Computed values

[PBE0-D3(BJ)] gas-phase reaction WOF4(SMe2) → WOF4 + Me2S: W-S bond length to the leaving ligand in the reactant = 2.841 Å, overall Wiberg-Mayer bond order between the leaving ligand and the rest of the complex = 0.23, relaxed stretching force constant of the bond being broken = 53 N/m, net Bader charge on the leaving group in the reactant = 0.14 e, D_e to unrelaxed fragments = 97 kJ mol⁻¹